{"formula": "Ag4La3Li", "sg": "Im-3m", "xc": "PBEsol", "volume per atom [Å³ per atom]": 25}